Simulation summary

## trigonal Sc3CuAg2Se6 in P-31m
MACE-MPA-0 (machine-learned potential) results
remark: doubtful: the cell and its end members may not have kept one structure
mixing energy relative to ScCuSe2 and ScAgSe2 in the P-3m1 structure: 14.94 meV atom⁻¹